Calculated properties

- Ca1 O4 Sn1 Zn1 (space group Imma): r2SCAN meta-GGA bulk modulus 135 GPa
- HfFe6Ge6-type LuV₆Sn₆: r2SCAN meta-GGA bulk modulus 130 GPa
- As3 Cr3 K2 (space group Amm2): r2SCAN meta-GGA bulk modulus 32 GPa
- CuScTiS4 (space group Imma): r2SCAN meta-GGA bulk modulus 89 GPa
- N4 Zr3 (space group Fd3̄m): r2SCAN meta-GGA bulk modulus 216 GPa; vs expt.: N4 Zr3 (cubic (c-N4 Zr3), I-43d): bulk modulus = 219 GPa
- Al1 Cu4 (space group I4/m): r2SCAN meta-GGA bulk modulus 154 GPa
- Al3 Ni3 Sc2 Zr1 (space group Amm2): r2SCAN meta-GGA bulk modulus 127 GPa
- Cu2 La3 Rh7 (space group R3̄m): r2SCAN meta-GGA bulk modulus 151 GPa
- Fe1 Mo1 Ni1 (space group C2/m): r2SCAN meta-GGA bulk modulus 218 GPa
- Al1 Fe1 Ga4 (space group I4/mcm): r2SCAN meta-GGA bulk modulus 87 GPa
- Cu8 Ge1 Zn2 (space group C2/m): r2SCAN meta-GGA bulk modulus 146 GPa
- Ba2 Ga3 In1 Sn4 (space group P4̄m2): r2SCAN meta-GGA bulk modulus 44 GPa